## TiN(001)/m-HfO2(010)/TiN(001) stack, Ti atom (bonded to 5 N at 2.05 to 2.16 Å; 2.1 Å from the defect's centre; in the electrode's outer plane) at an O vacancy (2.0 Å into the monoclinic HfO2(010) from the electrode's outer plane) in a stack
PBEsol ΔSCF on r²SCAN geometries results
remark: atoms' shifts narrowly missed their lab check; one small model of the interface; the stack has a lower, rebuilt form
EB(Ti 2p, with defect) − EB(Ti 2p, same atom without defect): -0.34 eV
initial-state contribution to the Ti 2p core-level shift relative to the same atom without the defect: -0.43 eV
final-state component of the Ti 2p CLS vs. the same atom in the defect-free cell: 0.09 eV

## rutile TiO2 in P42/mnm, vacancy of O next to a vacancy of Ti, charge -2, atom: Ti with 5 O at 1.79 to 2.01 Å, 2.2 Å from the defect
PBEsol ΔSCF on r²SCAN geometries results
remark: such values missed their lab check, which had only other elements
Ti 2p core-level shift (CLS) referenced to the ideal bulk crystal: -0.31 eV